We ran WC on ordered CdSe0.5Te0.5 (No. 129) and found that its density of states within about 0.2 eV of the Fermi energy is 0.347 states/eV per atom.
When the (100) facet of TiVO4 (No. 113) (4.6-Å-thick slab) is calculated with DFT (PBEsol), the density of states within about 0.2 eV of the Fermi energy is 0.377 states/eV per atom, the spin polarisation in the vicinity of the Fermi level is 92.99 % and the maximum local spin moment is 0.636 μB.
We ran rVV10 on the (010) facet of PtNiSi2 (No. 26) (17.6-Å-thick slab) and found that its density of states within about 0.2 eV of the Fermi energy is 0.446 states/eV per atom.
When PtNiSi (No. 216) is calculated with DFT-LDA, the density of states within about 0.2 eV of the Fermi energy is 0.505 states/eV per atom and the mean magnitude of the group velocity on the Fermi surface is 5.669 10⁵ m/s.
We ran DFT (PBEsol) on Ti2NbN3 (No. 164) and found that its density of states within about 0.2 eV of the Fermi energy is 0.429 states/eV per atom.
When AuInSn (C2/m) is calculated with LDA (VWN), the density of states within about 0.2 eV of the Fermi energy is 0.388 states/eV per atom.
When the (0001) facet of CrSi2-type TaGe2 (13.5-Å-thick slab) is calculated with DFT (PBE), the density of states within about 0.2 eV of the Fermi energy is 0.627 states/eV per atom.
We ran DFT-LDA on the (001) facet of MnP-type NiGe (8.6-Å-thick slab) (remark: doubtful) and found that its density of states within about 0.2 eV of the Fermi energy is 0.494 states/eV per atom.